DFT results

half-Heusler MgCuSb, r2SCAN structure by HSE06 hybrid DFT -> vF (Fermi-surface average) 6.24 ×10⁵ m/s
spinel CuRh2S4, r2SCAN structure by HSE06 hybrid DFT -> vF (Fermi-surface average) 2.19 ×10⁵ m/s
tungsten diphosphide [Cmc2_1, No. 36], r2SCAN structure, axes a < c < b by DFT (PBEsol) -> vF (Fermi-surface average) 4.60 ×10⁵ m/s
L11 PtCu [R-3m, No. 166], r2SCAN structure by r2SCAN meta-GGA -> vF (Fermi-surface average) 8.67 ×10⁵ m/s
Sc2Pt3Si2 [Pbam, No. 55], r2SCAN structure, axes c < a < b by LAK -> vF (Fermi-surface average) 3.83 ×10⁵ m/s
α-molybdenum monoboride, r2SCAN structure by DFT (PBEsol) -> vF (Fermi-surface average) 6.24 ×10⁵ m/s
Sr3Ag2 [R-3, No. 148], r2SCAN structure by DFT (PBEsol) -> vF (Fermi-surface average) 3.65 ×10⁵ m/s
LaRu3Si2 [P6/mmm], r2SCAN structure by DFT (PBEsol) -> vF (Fermi-surface average) 3.72 ×10⁵ m/s
Zr2Ni7 [C2/m], r2SCAN structure, axes a < c < b by LAK -> vF (Fermi-surface average) 2.85 ×10⁵ m/s
La2Ni5B4 [C2/m], r2SCAN structure, axes b < c < a by DFT (PBEsol) -> vF (Fermi-surface average) 3.05 ×10⁵ m/s
Ni2In3 [P-3m1, No. 164], r2SCAN structure by r2SCAN meta-GGA -> vF (Fermi-surface average) 7.98 ×10⁵ m/s
body-centered cubic elemental barium, r2SCAN structure by r²SCAN + spin-orbit coupling (remark: the structure isn't fully relaxed) -> vF (Fermi-surface average) 4.29 ×10⁵ m/s